Calculated properties

GW (G0W0 from PBEsol) gives CuGaCl4 in Cmmm a theoretical bandgap of 1.05 eV. LDA predicts that Mg2Zn3O5 in R-3m has a theoretical bandgap of 1.75 eV. In experiments on Zn0.6Mg0.4O (alloy, wurtzite, P63mc), the optical gap is 4.35 eV (film, 298 K, approximate, excitonic absorption edge, barrier layers, optical transmittance). GW (G0W0 from PBE) gives CaC2-type SrC2 a theoretical bandgap of 3.38 eV. WC gives TaNb4VN6 in P4/mmm (at 5 GPa) a theoretical bandgap of 0.00 eV. r²SCAN gives La2ScGaO6 in Fm-3m (at 20 GPa) a theoretical bandgap of 3.58 eV. PBE0 predicts that YSc4N5 in C2/m (-1% biaxial strain in the (001) plane) has a theoretical bandgap of 1.54 eV. HSE06 predicts that CuAlPt2F12 in P-1 has a theoretical bandgap of 1.54 eV. HSE06@PBE gives ordered ZnS0.5Se0.5 in P3m1 (+1% biaxial strain in the (0001) plane) a theoretical bandgap of 2.54 eV. HSE03 predicts that BaBeSe2 in P3m1 has a theoretical bandgap of 1.50 eV. LDA predicts that KLaRu2O6 in I-42m (+1.5% biaxial strain in the (001) plane) has a theoretical bandgap of 0.00 eV. HSE06@PBE gives β-quartz SiO2 a theoretical bandgap of 7.38 eV. In the lab, SiO2 (phase not stated) shows a band gap of 9.0 eV (300 K). GGA-PBEsol predicts that SrTiO3 in Amm2 (+1.6% uniaxial strain along [100], other dimensions held) has a theoretical bandgap of 1.84 eV. Experimentally, SrTiO3 (perovskite) has a band gap of 3.2 eV (n-type anode, band-gap light photon energy).